Crystal & Space group & Method & Result \\
\hline
Ba$_2$MgMo$_4$O$_{10}$(SeO$_3$)$_4$ & P1 & r2SCAN+U & nearest-neighbour Se–O distance 1.67 Å; nearest-neighbour Mo–O distance 1.70 Å; nearest-neighbour Mg–O distance 1.96 Å; nearest-neighbour Ba–O distance 2.59 Å \\
MgRuO$_4$ & P2/c & r2SCAN & nearest-neighbour Ru–O distance 1.79 Å; nearest-neighbour Mg–O distance 2.04 Å \\
V$_4$AuC$_2$Sb & P$\bar{6}$m2 & r2SCAN & nearest-neighbour V–C distance 2.03 Å; nearest-neighbour V–Sb distance 2.80 Å; nearest-neighbour V–Au distance 2.81 Å \\
BaAuInGa$_2$ & Imm2 & r2SCAN & nearest-neighbour Au–Ga distance 2.61 Å; nearest-neighbour Au–In distance 2.78 Å; nearest-neighbour Ba–Ga distance 3.49 Å \\
alpha-AgF$_2$ & - & r2SCAN & nearest-neighbour Ag–F distance 2.09 Å \\
NiGaAl$_4$ & I4$_1$/amd & r2SCAN & nearest-neighbour Ni–Al distance 2.44 Å; nearest-neighbour Ga–Al distance 2.60 Å \\
RuHCl$_5$ & C2/c & r2SCAN+rVV10 & nearest-neighbour H–Cl distance 1.55 Å; nearest-neighbour Ru–Cl distance 2.25 Å \\
Sc5MgGa4 & P4/mmm & r2SCAN & nearest-neighbour Sc–Ga distance 2.87 Å; nearest-neighbour Sc–Mg distance 3.06 Å \\
Cs2CeF6 & #164 & r2SCAN & nearest-neighbour Ce–F distance 2.17 Å; nearest-neighbour Cs–F distance 3.06 Å \\
Y$_4$CoCr$_3$O$_{12}$ & P$\bar{1}$ & r2SCAN+U & nearest-neighbour Co–O distance 1.94 Å; nearest-neighbour Cr–O distance 1.96 Å; nearest-neighbour Y–O distance 2.23 Å \\
CeCu2Sn2 & #129 & r2SCAN & nearest-neighbour Cu–Sn distance 2.53 Å; nearest-neighbour Ce–Cu distance 3.36 Å \\
Mg$_4$Sn$_5$ & I4/mmm & r2SCAN & nearest-neighbour Mg–Sn distance 3.15 Å \\
Na$_6$Au$_2$Ga & R$\bar{3}$m & r2SCAN & nearest-neighbour Au–Ga distance 2.49 Å; nearest-neighbour Na–Au distance 3.00 Å; nearest-neighbour Na–Ga distance 3.15 Å \\
La$_2$NiIr$_3$P$_4$ & P$\bar{4}$m2 & r2SCAN & nearest-neighbour Ir–P distance 2.36 Å; nearest-neighbour Ni–P distance 2.45 Å; nearest-neighbour La–P distance 3.15 Å \\
Co5PdTe12 & C2/m & r2SCAN+rVV10 & nearest-neighbour Co–Te distance 2.53 Å; nearest-neighbour Pd–Te distance 2.67 Å \\
C$_{12}$H$_{24}$Cl$_4$CuN$_6$O$_8$S$_2$ & P$\bar{1}$ & r2SCAN+rVV10 & nearest-neighbour C–Cl distance 1.73 Å; nearest-neighbour N–Cu distance 2.01 Å \\
Na$_2$CrTi$_3$(PO$_4$)$_6$ & P1 & r2SCAN+U & nearest-neighbour P–O distance 1.52 Å; nearest-neighbour Cr–O distance 1.86 Å; nearest-neighbour Ti–O distance 1.89 Å; nearest-neighbour Na–O distance 2.36 Å \\
La$_6$RhIr$_3$ & P2$_1$/m & r2SCAN & nearest-neighbour La–Ir distance 2.80 Å; nearest-neighbour La–Rh distance 2.87 Å \\
V$_2$CrNiIr$_2$Al$_2$ & P$\bar{4}$m2 & r2SCAN & nearest-neighbour V–Cr distance 2.53 Å; nearest-neighbour V–Ir distance 2.53 Å; nearest-neighbour Ir–Al distance 2.54 Å; nearest-neighbour Ni–Al distance 2.54 Å \\
ordered Sr$_{0.8}$Ca$_{0.2}$Au & P4/mmm & r2SCAN & nearest-neighbour Ca–Au distance 3.12 Å; nearest-neighbour Sr–Au distance 3.28 Å \\
LaLi2O2PrTe2 & P4mm, No. 99 & r2SCAN & nearest-neighbour La–O distance 2.40 Å; nearest-neighbour Pr–O distance 2.40 Å; nearest-neighbour Li–Te distance 2.74 Å \\
La$_7$As$_5$Te & Cmcm & r2SCAN+rVV10 & nearest-neighbour La–As distance 2.92 Å; nearest-neighbour La–Te distance 3.26 Å \\
GdYbAg$_2$ & Fm$\bar{3}$m & r2SCAN & nearest-neighbour Gd–Ag distance 3.15 Å; nearest-neighbour Yb–Ag distance 3.15 Å \\
Pd3Au2Sn & Cmmm & r2SCAN & nearest-neighbour Pd–Sn distance 2.70 Å; nearest-neighbour Pd–Au distance 2.77 Å \\
Sc$_6$BiP$_2$S$_3$ & C2/m & r2SCAN & nearest-neighbour Sc–S distance 2.56 Å; nearest-neighbour Sc–P distance 2.61 Å; nearest-neighbour Sc–Bi distance 2.85 Å \\
MgCu$_6$In & Amm2 & r2SCAN & Cu–Cu nearest-neighbor distance 2.50 Å; nearest-neighbour Cu–In distance 2.65 Å; nearest-neighbour Mg–Cu distance 2.66 Å \\
Zr$_2$AuIn & P4/mmm & r2SCAN & nearest-neighbour Au–In distance 3.07 Å; Zr–Zr nearest-neighbor distance 3.07 Å \\
D022 VPd3 & I4/mmm & r2SCAN & Pd–Pd nearest-neighbor distance 2.72 Å; nearest-neighbour V–Pd distance 2.72 Å \\
KCu$_4$Cl$_7$ & Pmn2$_1$ & r2SCAN+U+rVV10 & nearest-neighbour Cu–Cl distance 2.21 Å; nearest-neighbour K–Cl distance 3.29 Å \\
Fe$_2$Ni$_5$Pt$_5$ & C2/m & r2SCAN & nearest-neighbour Fe–Ni distance 2.52 Å; nearest-neighbour Fe–Pt distance 2.55 Å; Ni–Ni nearest-neighbor distance 2.59 Å; nearest-neighbour Ni–Pt distance 2.60 Å \\
K$_2$NpI$_6$ & R$\bar{3}$ & r2SCAN+rVV10 & nearest-neighbour Np–I distance 3.00 Å; nearest-neighbour K–I distance 3.50 Å \\
C$_{22}$H$_{28}$N$_2$O$_6$ & P$\bar{1}$ & r2SCAN+rVV10 & nearest-neighbour H–N distance 1.03 Å; nearest-neighbour C–H distance 1.08 Å; nearest-neighbour C–O distance 1.26 Å; C–C nearest-neighbor distance 1.35 Å \\